Compound & Space group & System & Method & Remark & Result \\
\hline
ordered Ba3In0.5Ga0.5O5 & I-42m & (001) biaxial strain, ε = +1.5% & LDA & - & DOS within ~0.4 eV of EF 1.111 states/eV per atom \\
ordered NbS0.75Se1.25 & P3m1 & - & optB86b-vdW & - & DOS within ~0.4 eV of EF 0.735 states/eV per atom \\
ordered MgZn0.25Cd0.75Ga & P-43m & - & r²SCAN & - & DOS within ~0.4 eV of EF 0.335 states/eV per atom \\
V3Co2Ir & C2/m & - & GGA-PBEsol & - & DOS within ~0.4 eV of EF 1.151 states/eV per atom; Hill-averaged shear modulus GH 94.41 GPa; VRH Young's modulus 253.0 GPa; max. Γ phonon freq. (computed cell) 279.4 cm⁻¹; mixing enthalpy with respect to P4/mmm VIr and P4/mmm VCo -3.312 meV per atom; Hill-averaged Poisson ratio 0.340 \\
Hf2TiZr6Ag3 & Cmmm & +3% biaxial strain in the (001) plane & HSE & - & DOS within ~0.4 eV of EF 0.724 states/eV per atom; ΔE vs. the undeformed cell 14.06 meV per atom; average of the two in-plane principal stresses (tension taken as positive) 3.383 GPa \\
Ni9CdIn2 & P-3m1 & same cell size and shape as Pt9CdIn2 & HISS & - & DOS within ~0.4 eV of EF 0.266 states/eV per atom; spin polarization around the Fermi energy -14.18 %; largest local magnetic moment (spin contribution) 1.003 Bohr magnetons \\
Sr2PdPtSb2 & Pc & - & r2SCAN+D3(BJ)-ATM & - & DOS within ~0.4 eV of EF 0.398 states/eV per atom \\
La6AsP3Se2 & C2 & (100) biaxial strain, ε = +0.8% & r2SCAN+SOC & - & DOS within ~0.4 eV of EF 0.338 states/eV per atom; ΔE vs. the undeformed cell 1.352 meV per atom; average of the two in-plane principal stresses (tension taken as positive) 0.952 GPa \\
ordered Ba1.5Sr0.5Zn0.5Cd0.5 & Amm2 & - & GGA-PBEsol & - & DOS within ~0.4 eV of EF 0.957 states/eV per atom; Hill-averaged shear modulus GH 11.28 GPa; VRH Young's modulus 27.62 GPa; max. Γ phonon freq. (computed cell) 106.1 cm⁻¹; mixing enthalpy with respect to Cmmm Ba4ZnCd and Cmmm Sr4ZnCd 0.278 meV per atom; Hill-averaged Poisson ratio 0.224 \\
Sc3HfZr2P6 & C2/m & - & HSEsol & - & DOS within ~0.4 eV of EF 0.296 states/eV per atom \\
ordered Ba0.5Ca0.5Mo2O4 & Amm2 & uniaxially strained by +1.2% along [001] & r2SCAN+SOC & - & DOS within ~0.4 eV of EF 0.303 states/eV per atom; ΔE vs. the undeformed cell 1.449 meV per atom; uniaxial stress (+ tensile, − compressive) 3.172 GPa \\
Sc3LaAl8 & P3m1 & - & HSE & - & DOS within ~0.4 eV of EF 0.480 states/eV per atom \\
Zr3Hf2TiGe2Si & Amm2 & - & r²SCAN & - & DOS within ~0.4 eV of EF 0.585 states/eV per atom; max. Γ phonon freq. (computed cell) 427.8 cm⁻¹; mixing enthalpy with respect to P-62m Zr3Ti3Ge2Si and P-62m Zr3Hf3Ge2Si 6.529 meV per atom \\
ordered TiS1.25Te0.75 & P3m1 & uniaxially strained by +1.2% along [11-20] & HSE06+D3(BJ) & - & DOS within ~0.4 eV of EF 0.308 states/eV per atom; ΔE vs. the undeformed cell 0.686 meV per atom; uniaxial stress (+ tensile, − compressive) 1.170 GPa \\
spinel MgTi2O4 & - & (110) biaxial strain, ε = +1% & r2SCAN+rVV10 & - & DOS within ~0.4 eV of EF 0.595 states/eV per atom \\
ZrCuSn & P-6m2 & same cell size and shape as ZrCuGa & SCAN & - & DOS within ~0.4 eV of EF 0.420 states/eV per atom \\
Ba2PdCuP2 & Amm2 & - & HSE & doubtful & DOS within ~0.4 eV of EF 0.213 states/eV per atom \\
RbAgMg2Sb2 & P4mm & - & r²SCAN & - & DOS within ~0.4 eV of EF 0.162 states/eV per atom \\
ordered SnS1.5Te0.5 & C2/m & - & LDA & - & DOS within ~0.4 eV of EF 0.180 states/eV per atom \\
Sc4Au6LiCu & I4mm & - & GGA-PBEsol & - & DOS within ~0.4 eV of EF 0.360 states/eV per atom; Hill-averaged shear modulus GH 46.30 GPa; VRH Young's modulus 122.7 GPa; elastic stiffness constant C11 219.0 GPa; elastic stiffness constant C12 34.55 GPa; elastic stiffness constant C13 83.52 GPa \\
Sr4ZnAu & P4/mmm & - & HSE & - & DOS within ~0.4 eV of EF 1.005 states/eV per atom \\
ScMnFe4 & F-43m & - & HSE12s & - & DOS within ~0.4 eV of EF 0.553 states/eV per atom; spin polarization around the Fermi energy -29.57 %; largest local magnetic moment (spin contribution) 4.459 Bohr magnetons \\
PdNb2S4Se2 & C2/m & - & MGGAC & - & DOS within ~0.4 eV of EF 0.145 states/eV per atom \\
CrAl5 & P6322 & same cell size and shape as MoAl5 & GGA-PBEsol & - & DOS within ~0.4 eV of EF 0.331 states/eV per atom \\
L10 AgPd & P4/mmm & m/n superlattice, m = 1, n = 1 & r2SCAN+rVV10 & - & DOS within ~0.4 eV of EF 0.477 states/eV per atom; intraband plasma frequency ωp (isotropic average) 6.994 eV; Drude plasma frequency for light polarized in the basal plane 7.192 eV; c-axis Drude plasma frequency 6.579 eV; orientation-averaged ρλ product 9.531 10⁻¹⁶ Ω m²; basal-plane ρλ 8.587 10⁻¹⁶ Ω m² \\
TaFeRu2 & P4/mmm & - & LDA & - & DOS within ~0.4 eV of EF 1.172 states/eV per atom; spin polarization around the Fermi energy -22.39 %; largest local magnetic moment (spin contribution) 1.457 Bohr magnetons \\
Sn3TeSe8 & R-3m & - & rVV10 & - & DOS within ~0.4 eV of EF 0.336 states/eV per atom; Hill-averaged shear modulus GH 14.68 GPa; VRH Young's modulus 37.94 GPa; elastic stiffness constant C11 80.11 GPa; elastic stiffness constant C12 27.14 GPa; elastic stiffness constant C13 15.37 GPa \\
CrCoNi3 & Cm & - & r²SCAN & doubtful: the cells may be in different spin or electronic states, so their differences needn't come from the stated change & DOS within ~0.4 eV of EF 1.121 states/eV per atom; spin polarization around the Fermi energy -5.48 %; max. Γ phonon freq. (computed cell) 278.4 cm⁻¹; largest local magnetic moment (spin contribution) 2.102 Bohr magnetons; mixing enthalpy with respect to I4/m CrCo4 and I4/m CrNi4 1.601 meV per atom \\
Ba3Sc2ZrO9 & P-3m1 & (11-20) biaxial strain, ε = +4.5% & HSEsol+SOC & - & DOS within ~0.4 eV of EF 0.578 states/eV per atom; ΔE vs. the undeformed cell 40.65 meV per atom; average of the two in-plane principal stresses (tension taken as positive) 9.108 GPa \\
ZrTa3Si4Te4 & I4mm & - & r2SCAN+rVV10 & - & DOS within ~0.4 eV of EF 0.354 states/eV per atom; mixing enthalpy with respect to P4/nmm TaSiTe and P4/nmm ZrSiTe 7.856 meV per atom \\
WAlO4 & Cmmm & - & vdW-DF3-opt2 & doubtful & DOS within ~0.4 eV of EF 0.183 states/eV per atom \\
TaAu2 & P6/mmm & - & BEEF-vdW & - & DOS within ~0.4 eV of EF 0.390 states/eV per atom; max. Γ phonon freq. (computed cell) 166.9 cm⁻¹ \\